Simulation summary

| crystal | theory | remark | standard deviation over sites of the Fermi level, counted upwards from the conduction band minimum, at which the ion takes two electrons and parts into a neutral O vacancy and a distant ion (charge +1) [eV] |
|---|---|---|---|
| F on O's site in amorphous In-Ga oxide (In:Ga = 1:5) | hybrid DFT (HSE06) | a learned potential made the glass; not checked against measurements | 0.22 |